Calculated properties

Formula  Space group  System  Theory  Remark  Result
Zr2AgAl  P4/mmm  -  HSE06 hybrid DFT  -  average DOS within approximately ±0.4 eV of the Fermi level 0.647 states/eV per atom
orthorhombic ordered Hf₀.₅Zr₀.₅N  Pmmn  (001) slab, film 16.3 angstroms in thickness  DFT (PBEsol)  -  work function φ 3.46 eV
trirutile-type Bi₂MgO₆  -  Cr on the Mg site, site fraction 1/4  SCAN  doubtful: the moment doesn't fit the electron count, so bands are partly filled on this k-mesh  theoretical energy of the lowest unoccupied state relative to the highest occupied state 0.000 eV
orthorhombic Ni₅Mn  Cmmm  -  HSEsol  -  theoretical band gap 0.00 eV
orthorhombic AlCr  Imma  (110) slab, film 3.7 angstroms in thickness  DFT-LDA  doubtful: it includes the strain energy of another functional's geometry  surface formation energy 2.67 J/m^2
monoclinic MnMg₂IBr₅  Cm  -  HSE06 hybrid DFT  doubtful: it includes the strain energy of another functional's geometry  ΔH_mix relative to Mg₂MnI₆ (P3̄1m) and Mg₂MnBr₆ (P3̄1m) 4.764 meV per atom
rhombohedral RhNaSe₂  R3̄m  (112̄0) slab, film 5.7 angstroms in thickness  PET-OMat-S (machine-learned potential)  -  surface formation energy 0.72 J/m^2
monoclinic Rh₇Cr₃  C2/m  (110) slab, film 14.4 angstroms in thickness  DFT (PBEsol)  not the ground state  surface formation energy 2.95 J/m^2
TaPt2  Immm  (001) surface, 12.7 Å film  vdW-DF-cx  -  average DOS within approximately ±0.2 eV of the Fermi level 0.847 states/eV per atom
scheelite-type BiLiF₄  -  -  SevenNet-0 (machine-learned potential)  -  formation energy from the elements -2.62 eV atom⁻¹
hexagonal In₃Ag₂RhLa₃  P6̄2m  (101̄0) slab, film 19.5 angstroms in thickness  HSE06 hybrid DFT  -  work function φ 2.66 eV
Cs3GeF7  P4/mbm  K substituting for Cs (10-fold site), 16.7% K  B3PW91  -  theoretical widest gap in the density of states around EF 7.069 eV; theoretical energy of the lowest unoccupied state relative to the highest occupied state 7.069 eV
rhombohedral Ni₂CoFe₂  R3̄m  (101̄1) slab, film 6.4 angstroms in thickness  r2SCAN meta-GGA  -  work function φ 4.57 eV
orthorhombic TlAg₂AsS₄  I222  (010) slab, film 10.1 angstroms in thickness  r2SCAN meta-GGA  -  valence band maximum below the vacuum level 5.40 eV
BaFeTeO6  P312  (11-20) surface, 7.6 Å film  DFT (PBEsol)  -  surface formation energy 1.02 J/m^2
triclinic Al₇P₄As₃  P1  neutral As on the P site (site 1 of 2), periodic cell with 28 atoms  HSE06 hybrid DFT  -  theoretical widest gap in the density of states around EF 2.135 eV; theoretical energy of the lowest unoccupied state relative to the highest occupied state 2.135 eV